We ran GW (G0W0 from PBEsol) on indium oxybromide (space group Pmmn) and found that its calculated direct band gap is 3.916 eV. When SmYCo (space group Immm) is calculated with SOGGA (remark: doubtful), the D(E) averaged from about 0.2 eV below to about 0.2 eV above EF is 3.676 states/eV per atom, the spin polarization near EF is 78.40 % and the largest local spin magnetic moment μ_spin is 5.535 Bohr magnetons. We ran rev-vdW-DF2 on Tl₂Te₅ (space group C2/c) and found that its D(E) averaged from about 0.4 eV below to about 0.4 eV above EF is 0.413 states/eV per atom. When lithium hexafluoroplumbate (space group P3̄1m) is calculated with BLYP, the K0 is 48 GPa. We ran TPSS on AuZn₅ (space group P6̄2m) (remark: doubtful: it includes the strain energy of another functional's geometry) and found that its enthalpy of formation is -0.12 eV/atom. When PuCo2 (space group Fd-3m) is calculated with DFT (PBEsol) (remark: doubtful), the D(E) averaged from about 0.2 eV below to about 0.2 eV above EF is 2.336 states/eV per atom, the spin polarization near EF is 73.03 %, the arithmetic mean of the Voigt and Reuss shear moduli is 47.18 GPa, the Young's modulus E in the Hill approximation is 126.4 GPa, the C11 is 178.6 GPa and the C12 is 107.9 GPa. We ran PET-OMat-S (machine-learned potential) on Mg₂CdAs₂O₈ (space group P1̄) and found that its average volume per atom is 13.5 Å³/atom. When Sc2AsSbO8 (space group Cmmm) is calculated with mTASK, the directionally averaged hole effective mass (harmonic mean) is 1.874 mₑ. We ran DFT (PBEsol) on YRu (space group Pm3̄m) and found that its average volume per atom is 18.9 Å³/atom. When Zr3TaAl2C2 (space group P-3m1) is calculated with r2SCAN meta-GGA, the D(E) averaged from about 0.4 eV below to about 0.4 eV above EF is 0.354 states/eV per atom. We ran r2SCAN meta-GGA on V₂MoNi (space group P4/mmm) (P = 1.5 GPa) (remark: doubtful) and found that its average electron speed at the Fermi level is 2.422 10⁵ m/s. When TaMo3Ru10Co2 (space group I4/mmm) is calculated with DFT (PBEsol), the D(E) averaged from about 0.4 eV below to about 0.4 eV above EF is 0.984 states/eV per atom. When a 2D sheet of Ge₃S₄Se₂ (constrained to the Sn₃S₄Se₂ lattice) is calculated with r2SCAN meta-GGA, the directionally averaged hole effective mass (harmonic mean) is 0.395 mₑ. We ran r2SCAN meta-GGA on Nb7Co6 (space group R-3m) (at 8 GPa) and found that its D(E) averaged from about 0.4 eV below to about 0.4 eV above EF is 0.963 states/eV per atom. We ran r2SCAN meta-GGA on NiAl2S4 (space group C2/m) (remark: not the ground state; doubtful: it includes the strain energy of another functional's geometry) and found that its enthalpy of formation is -0.89 eV/atom. When Hf₂Pt₆B (space group Fm3̄m) is calculated with TPSS, the calculated bandgap energy is 0.00 eV.